Simulation summary

Within LAK, AlNiS2 (I-42d) (remark: doubtful: the cell's symmetry or starting geometry may have kept it from a lower structure) is found to have an average DOS within approximately ±0.4 eV of the Fermi level of 0.306 states/eV per atom, a spin polarization near the Fermi level of -99.30 % and a largest atomic spin magnetic moment of 0.922 μB.
Within hybrid DFT (HSE06), a neutral Zr-on-Sb antisite (9-fold site) in Zr2GaSb3 (P-4m2) (24-atom cell) is found to have an average DOS within approximately ±0.4 eV of the Fermi level of 0.390 states/eV per atom.
Within WC, the Ga_In defect in InAu6 (P4/mmm) (substitution level 1/4) (remark: doubtful) is found to have an average DOS within approximately ±0.4 eV of the Fermi level of 0.310 states/eV per atom.
Within DFT (r2SCAN), WTaGe2Si2 (P4/mmm) is found to have an average DOS within approximately ±0.4 eV of the Fermi level of 0.226 states/eV per atom.
Within DFT (PBEsol), the Pb_In defect (site 3 of 5) in SnIn12Ca3 (P4/mmm) (substitution level 1/24) is found to have an average DOS within approximately ±0.4 eV of the Fermi level of 0.487 states/eV per atom.
Hf substituting for Zr (site 2 of 2) in Zr4GaN2S (P-6m2) (1 in 16) was studied in DFT (PBEsol), where its average DOS within approximately ±0.4 eV of the Fermi level equals 0.391 states/eV per atom.
Within optPBE-vdW, Ta4LaO12 (Im-3m) is found to have an average DOS within approximately ±0.4 eV of the Fermi level of 0.391 states/eV per atom.
The Pt_Fe defect (next to 4 Al and 4 Fe) in AlFe3 (Fm-3m) (4.17% Pt doping) was studied in rVV10, where its average DOS within approximately ±0.4 eV of the Fermi level equals 0.961 states/eV per atom, its spin polarization near the Fermi level equals -23.46 %, its cell spin magnetic moment equals 45.42 μB and its largest atomic spin magnetic moment equals 2.443 μB.
Within DFT (PBEsol), the Ta_V defect (next to 3 N) in Ga2V8C3N3 (P-3m1) (12.5% Ta doping) is found to have an average DOS within approximately ±0.4 eV of the Fermi level of 0.527 states/eV per atom.
Within DFT (PBEsol), a neutral Ni-on-Ti antisite in Ti6Ni7Al16 (Fm-3m) (29-atom cell) is found to have an average DOS within approximately ±0.4 eV of the Fermi level of 0.509 states/eV per atom.
Within r2SCAN+SOC, the neutral F_i defect in Zr2Sr2Sb2OF2 (I4/mmm) (calculated in a cell of 36 atoms) is found to have an average DOS within approximately ±0.4 eV of the Fermi level of 0.264 states/eV per atom.
The Ir_Co defect in CoZr5Sb3 (P6_3/mcm) (substitution level 1/4) was studied in hybrid DFT (HSE06), where its average DOS within approximately ±0.4 eV of the Fermi level equals 0.534 states/eV per atom.
Zr2PtPdGa2 (P-6m2) was studied in hybrid DFT (HSE06), where its average DOS within approximately ±0.4 eV of the Fermi level equals 0.519 states/eV per atom.
Within DFT (r2SCAN), the neutral V_W defect (next to 4 Ga and 6 Si) in GaW2Si3 (P4mm) (calculated in a cell of 24 atoms) is found to have an average DOS within approximately ±0.4 eV of the Fermi level of 0.368 states/eV per atom.
Within DFT (PBEsol), the In_Zn defect in ZnPtBa (P6_3/mmc) (substitution level 1/12) is found to have an average DOS within approximately ±0.4 eV of the Fermi level of 0.469 states/eV per atom.
AlCuIrMg (F-43m) was studied in MS-B86bl (remark: doubtful: the k-mesh, or the interpolation on it, may be too coarse), where its average DOS within approximately ±0.4 eV of the Fermi level equals 0.367 states/eV per atom.
Within SCAN, Cr3Si-type AlNb3 is found to have an average DOS within approximately ±0.4 eV of the Fermi level of 1.233 states/eV per atom.
Within DFT (r2SCAN), AgZn7La2 (Amm2) is found to have an average DOS within approximately ±0.4 eV of the Fermi level of 0.604 states/eV per atom.
The Mn_Al defect in 211 MAX phase AlTa2C (25% Mn doping) was studied in WC, where its average DOS within approximately ±0.4 eV of the Fermi level equals 0.379 states/eV per atom.
Hf4BC3 (Pm-3m) was studied in DFT (LDA), where its average DOS within approximately ±0.4 eV of the Fermi level equals 0.260 states/eV per atom.
Sr4Ga3Ge (Pmm2) was studied in DFT (PBEsol), where its average DOS within approximately ±0.4 eV of the Fermi level equals 0.690 states/eV per atom.
Within r2SCAN+SOC, Rh6In3B2Sn2 (P-62m) is found to have an average DOS within approximately ±0.4 eV of the Fermi level of 0.334 states/eV per atom.
SnIn3Ni2 (Pn-3m) was studied in hybrid DFT (HSE06) (remark: doubtful), where its average DOS within approximately ±0.4 eV of the Fermi level equals 0.387 states/eV per atom and its enthalpy of mixing ΔH_mix from the Fm-3m end members NiSn2 and NiIn2 equals -16.85 meV per atom.
Within r2SCAN+rVV10, the neutral V_Si defect (next to 4 Hf, 1 Si and 4 Ta) in Ta3Hf2Si4 (P2_1/c) (calculated in a cell of 36 atoms) is found to have an average DOS within approximately ±0.4 eV of the Fermi level of 0.292 states/eV per atom.
Within OFR2, the neutral O_i defect in Zn7Ta (Fm-3m) (calculated in a cell of 32 atoms) is found to have an average DOS within approximately ±0.4 eV of the Fermi level of 0.359 states/eV per atom.
PdCoLa2C (P4/mmm) was studied in DFT (PBEsol), where its average DOS within approximately ±0.4 eV of the Fermi level equals 0.531 states/eV per atom, its Hill-averaged shear modulus G_H equals 37.35 GPa, its Hill-averaged Young's modulus equals 100.2 GPa, its C11 equals 181.8 GPa, its C12 equals 63.39 GPa and its C13 equals 40.24 GPa.
Within hybrid DFT (HSE06), the Cd_Ga defect in GaZnHf4 (P4/mcc) (substitution level 1/4) is found to have an average DOS within approximately ±0.4 eV of the Fermi level of 0.665 states/eV per atom.
Within DFT (PBEsol), the Hf_Zr defect in AlCuZr (Imma) (8.33% Hf doping) is found to have an average DOS within approximately ±0.4 eV of the Fermi level of 0.942 states/eV per atom.
Within r2SCAN+rVV10, InAg5 (R3m) (remark: doubtful) is found to have an average DOS within approximately ±0.4 eV of the Fermi level of 0.233 states/eV per atom.
Co3ZrSi2 (P6/mmm) was studied in DFT (LDA), where its average DOS within approximately ±0.4 eV of the Fermi level equals 0.707 states/eV per atom.
Within hybrid DFT (HSE06), Al2HfMg (P4/mmm) is found to have an average DOS within approximately ±0.4 eV of the Fermi level of 0.271 states/eV per atom.
HfZr5N6 (P-6m2) was studied in vdW-DF-C09, where its average DOS within approximately ±0.4 eV of the Fermi level equals 0.258 states/eV per atom.